First-principles data

Within PET-OMAD-S (machine-learned potential), rhombohedral Ta<sub>2</sub>Nb<sub>3</sub>C<sub>5</sub> (R-3m) is found to have a V/N of 11 A^3/atom.